r2SCAN+rVV10 predicts that Pb27Ti2RuO33 (space group P1, #1) has a formation energy from the elements of -1.42 eV atom⁻¹.